Calculated properties

crystal	symmetry	theory	remark	energy relative to the composition-weighted average of Sn2O3 and Ge2O3 in their R-3 forms [meV/atom]
rhombohedral ordered Sn0.5Ge1.5O3	R3, #146	HSE06	doubtful: it includes the strain energy of another functional's geometry	67.67